We ran DFT (r2SCAN) on the 90° Shockley partial dislocation in cubic ZnTe (F-43m) (Burgers vector b = 1/6⟨112⟩, ξ = ⟨110⟩, glide on (111), lowest-energy core configuration among those tried, dipole supercell, d_core–core = 20 Å) (remark: not checked against measurements; the cell has little or no gap, so it may not be converged) and found that its d_min(Zn-Te) at the Te core is 2.59 Å and its max. Zn-Te bond length, Te core is 2.74 Å.